Task: estimate the r²SCAN result for PbGe3O8 (Cmmm).
Answer: K0 216 GPa

Q: What does r²SCAN give for FrH (P63/mmc)?
A: The K0 is 7 GPa.

Q: What does r²SCAN give for chalcopyrite BeGeAs2?
A: The K0 is 77 GPa.

Q: What does r²SCAN give for NaAuS (sodium gold sulfide) (C2/m, No. 12)?
A: The K0 is 20 GPa.